We ran r2SCAN meta-GGA on BaMn3S4 in #36 and found that its largest site-resolved magnetic moment is 4.26 μ_B, its saturation magnetization is 0.00 T and its E(lowest non-FM order) − E(FM) is -162 meV per magnetic atom.
We ran DD-r2SCANH with spin-orbit coupling on SrZr(BO3)2 in R-3 and found that its offset of the lowest direct gap above the band gap computed with DD-r²SCANH is 0.00 eV.
We ran r2SCAN meta-GGA on InGe3N5 in #29 and found that its net magnetic moment μ is 0.0 Bohr magnetons per atom.
When AgHf2Se4 in #13 is calculated with r2SCAN+rVV10, the net magnetic moment μ is 0.0 Bohr magnetons per atom.
We ran r2SCAN+U on FeV(BO3)2 in #13 and found that its compression modulus is 200 GPa.
When CaRuO5 in #14 is calculated with r2SCAN meta-GGA, the average volume per atom is 14 Å³/atom.
When Sr2CrRuO6 in Cmc21 is calculated with r2SCAN meta-GGA, the average volume per atom is 12 Å³/atom.
When zinc-blende chromium monotelluride is calculated with r2SCAN meta-GGA, the mass density is 4.90 g/cc, the E_compound − E_competing phases is 191 meV per atom, the atomisation energy per atom is 3.09 eV/atom and the DOS(EF) is 0.60 per eV per atom.
We ran r2SCAN+rVV10 on Mg2GaPN4 in #7 and found that its net magnetic moment μ is 0.0 Bohr magnetons per atom.
We ran r2SCAN+rVV10 on Rh5As4P in #14 and found that its formation energy per atom is -0.4 eV/atom.
When CuHfO3 in P-1 is calculated with r2SCAN meta-GGA, the mass density is 8.63 g/cc and the atomisation energy per atom is 6.24 eV/atom.
When YGe3N5 in #33 is calculated with r2SCAN meta-GGA, the mass density is 5.45 g/cc, the E_compound − E_competing phases is 107 meV per atom and the atomisation energy per atom is 4.87 eV/atom.